Te-I (0001) surface, film thickness 11.9 Å / CHGNet 0.3.0+D3(BJ) (machine-learned potential) / surface energy: 0.2 J/m²
WSiC₂ (112̄0) surface (#156), film thickness 9.3 Å / LDA (remark: doubtful: it includes the strain energy of another functional's geometry) / surface energy: 2.5 J/m²